{"compound": "Ta7Si", "space_group": "C2/m", "method": "r2SCAN", "crystallographic density D_x [g/cm3]": 15.42, "energy relative to competing phases [meV per atom]": 29, "cohesive energy (E_coh) [eV/atom]": 7.76, "density of states at the Fermi level [per eV per atom]": 0.88}
{"compound": "MoRuPdO6", "space_group": "P1", "method": "r2SCAN", "crystallographic density D_x [g/cm3]": 6.42, "energy relative to competing phases [meV per atom]": 69, "cohesive energy (E_coh) [eV/atom]": 5.05, "density of states at the Fermi level [per eV per atom]": 0.20}
{"compound": "AlN2O6F", "space_group": "C2/c", "method": "r²SCAN+rVV10", "crystallographic density D_x [g/cm3]": 2.28, "energy relative to competing phases [meV per atom]": 20, "cohesive energy (E_coh) [eV/atom]": 4.34}
{"compound": "Be4HgSe5", "space_group": "I-4", "method": "r²SCAN+rVV10", "crystallographic density D_x [g/cm3]": 5.54, "energy relative to competing phases [meV per atom]": 35, "cohesive energy (E_coh) [eV/atom]": 3.75}
{"compound": "NiCoSi", "space_group": "Pnma", "method": "r2SCAN", "crystallographic density D_x [g/cm3]": 7.58, "energy relative to competing phases [meV per atom]": 6, "cohesive energy (E_coh) [eV/atom]": 5.10, "density of states at the Fermi level [per eV per atom]": 0.53}
{"compound": "Zr2LiS3", "space_group": "P6_3/mmc", "method": "r2SCAN", "crystallographic density D_x [g/cm3]": 4.47, "energy relative to competing phases [meV per atom]": 20, "cohesive energy (E_coh) [eV/atom]": 5.41, "density of states at the Fermi level [per eV per atom]": 0.48}
{"compound": "damiaoite (In2Pt)", "experiment": "density = 10.94 g/cm³ (damiaoite)", "method": "r2SCAN", "crystallographic density D_x [g/cm3]": 10.74, "energy relative to competing phases [meV per atom]": -50, "cohesive energy (E_coh) [eV/atom]": 4.10, "density of states at the Fermi level [per eV per atom]": 0.37}
{"compound": "MoAu4O4", "space_group": "P2/c", "method": "r2SCAN", "crystallographic density D_x [g/cm3]": 11.90, "energy relative to competing phases [meV per atom]": 44, "cohesive energy (E_coh) [eV/atom]": 4.31, "density of states at the Fermi level [per eV per atom]": 0.23}